## cubic intermetallic TiCoNiGa [F4̄3m]
DFT (r2SCAN) results
first-neighbor distance r(Co–Ga): 2.53 Å
first-neighbor distance r(Ti–Co): 2.53 Å
first-neighbor distance r(Ti–Ni): 2.53 Å